When polar orthorhombic (Pca21) ZrO2 with In on 12.5% of the cation sites and Nb on 12.5% of the cation sites (stress-free, one quasi-random Zr24In4Nb4O64 cell) is calculated with r2SCAN meta-GGA, the mean static permittivity (at fixed strain) is 27.6, the static permittivity along the long axis a (at fixed strain) is 22.4, the static permittivity along b (at fixed strain) is 30.0 and the static permittivity along the polar axis c (at fixed strain) is 30.3.

When Ga-doped polar orthorhombic Hf0.5Zr0.5O2 (Pca2₁) with Ga on 6.25% of cation sites and charge-compensating vacancies on 1.56% of O sites (stress-free, one quasi-random Hf15Zr15Ga2O63 cell) is calculated with r2SCAN+rVV10, the mean static permittivity (at fixed strain) is 24.6, the static permittivity along the long axis a (at fixed strain) is 20.2, the static permittivity along b (at fixed strain) is 25.2 and the static permittivity along the polar axis c (at fixed strain) is 28.3.

When Y-doped, O-deficient tetragonal ZrO2 (P42/nmc) with Y on 12.5% of cation sites and compensating vacancies on 3.12% of O sites (stress-free, one quasi-random Zr28Y4O62 cell) is calculated with r2SCAN meta-GGA (remark: the same calculation in r2SCAN+rVV10 missed its lab check), the mean static permittivity (at fixed strain) is 35.4, the lowest principal static permittivity (at fixed strain) is 29.6, the middle principal static permittivity (at fixed strain) is 35.8 and the highest principal static permittivity (at fixed strain) is 40.8.

We ran HSE06 hybrid DFT on polar orthorhombic (Pca21) HfO2 with Gd on 12.5% of the cation sites and Nb on 12.5% of the cation sites (stress-free, one quasi-random Hf24Gd4Nb4O64 cell) and found that its mean static permittivity (at fixed strain) is 25.4, its static permittivity along the long axis a (at fixed strain) is 20.8, its static permittivity along b (at fixed strain) is 27.4 and its static permittivity along the polar axis c (at fixed strain) is 27.9.

We ran DFT (PBEsol) on La-doped polar orthorhombic ZrO2 (Pca2₁) with La on 6.25% of cation sites and charge-compensating vacancies on 1.56% of O sites ((001) film at +3% biaxial strain, one quasi-random Zr30La2O63 cell) (remark: not checked against measurements) and found that its mean static permittivity (at fixed strain) is 32.4, its static permittivity normal to the film (at fixed strain) is 34.1, its mean optical permittivity is 5.42, its static permittivity along the long axis a (at fixed strain) is 24.7, its static permittivity along b (at fixed strain) is 38.3 and its static permittivity along the polar axis c (at fixed strain) is 34.1.

When Mg-substituted perovskite SrTiO3 (1 Mg on Sr sites per 8 formula units) (stress-free, space group Amm2, pseudocubic axes a ≤ b ≤ c, single domain at 0 K and fixed strain) is calculated with DFT (PBEsol) (remark: the same calculation in r2SCAN+rVV10 missed its lab check; the cell is polar, so this may be a frozen ferroelectric's response; omits the quantum motion that keeps real SrTiO3 non-polar), the mean static permittivity is 97.7, the static permittivity along a is 194, the static permittivity along b is 49.3 and the static permittivity along c is 49.3.

We ran r2SCAN meta-GGA on the tetragonal polymorph of ZrO2 (P42/nmc) with carbon replacing 6.25% of the host cations (stress-free, one quasi-random Zr30C2O64 cell) (remark: the same calculation in r2SCAN+rVV10 missed its lab check; the tetragonal cell is distorted, and is tetragonal only on average) and found that its mean static permittivity (at fixed strain) is 30.1, its lowest principal static permittivity (at fixed strain) is 23.2, its middle principal static permittivity (at fixed strain) is 32.0 and its highest principal static permittivity (at fixed strain) is 35.2.

We ran r2SCAN meta-GGA on monoclinic ZrO2, space group P21/c, doped with magnesium (3.12% of cation sites) and containing 1.56% compensating oxygen vacancies (clamped to the polar phase's (001) plane at +2% biaxial strain, in its own lowest orientation, one quasi-random Zr31MgO63 cell) (remark: not checked against measurements) and found that its mean static permittivity (at fixed strain) is 19.6, its static permittivity normal to the film (at fixed strain, with its long axis in the film's plane and its twofold axis in the film's plane) is 21.8, its mean optical permittivity is 4.76, its lowest principal static permittivity (at fixed strain) is 16.8, its middle principal static permittivity (at fixed strain) is 20.2 and its highest principal static permittivity (at fixed strain) is 21.8.

When a periodic (100) heterostructure of rutile-structured TiO2 and GeO2 (2 and 1 cation planes in turn, stress-free, space group Pnnm, the ideal rutile cell's axes, single domain at 0 K and fixed strain) is calculated with DFT (PBEsol) (remark: the same calculation in r2SCAN+rVV10 missed its lab check; undoped rutile TiO2 comes out much too soft), the mean static permittivity is 92.4, the static permittivity normal to the layers is 40.0, the static permittivity along a is 40.0, the static permittivity along b is 41.0 and the static permittivity along c is 196.

We ran r2SCAN+rVV10 on Y,Ti-codoped polar orthorhombic (Pca2_1) HfO2 with Y on 12.5% and Ti on 6.25% of the cation sites and compensating vacancies on 3.12% of the O sites (stress-free, one quasi-random Hf26Y4Ti2O62 cell) (remark: the polar phase is strongly distorted) and found that its mean static permittivity (at fixed strain) is 23.0, its static permittivity along the long axis a (at fixed strain) is 19.8, its static permittivity along b (at fixed strain) is 23.7 and its static permittivity along the polar axis c (at fixed strain) is 25.5.

When polar orthorhombic (Pca21) Hf0.5Zr0.5O2 with Al on 12.5% of the cation sites and Ta on 12.5% of the cation sites (stress-free, one quasi-random Hf12Zr12Al4Ta4O64 cell) is calculated with DFT-LDA, the mean static permittivity (at fixed strain) is 24.2, the static permittivity along the long axis a (at fixed strain) is 19.8, the static permittivity along b (at fixed strain) is 26.4 and the static permittivity along the polar axis c (at fixed strain) is 26.4.

When polar orthorhombic (Pca21) HfO2 with Bi on 6.25% of the cation sites and compensating vacancies on 1.56% of the O sites (stress-free, one quasi-random Hf30Bi2O63 cell) is calculated with DFT (PBEsol), the mean static permittivity (at fixed strain) is 23.4, the static permittivity along the long axis a (at fixed strain) is 21.0, the static permittivity along b (at fixed strain) is 25.0 and the static permittivity along the polar axis c (at fixed strain) is 24.2.